Computed values

With LAK on r2SCAN geometries, we obtain for an O atom (bonded to 1 In, 1 Ga and 1 Zn; 3.06 Å from the defect) at interstitial H (charge -1; as a hydroxyl; nearest metals Zn at 2.3 Å, Ga at 2.3 Å, In at 2.5 Å, Ga at 2.8 Å and In at 2.8 Å) in amorphous InGaZnO4 (cooled at 3 K/ps) (remark: such values missed their lab check; a learned potential made the glass; it may ionize in a larger cell; metals trap two of the electrons, and in HSE06 such forms are almost never as stable as charge +1) a NQCC C_Q for ¹⁷O of 5.10 MHz.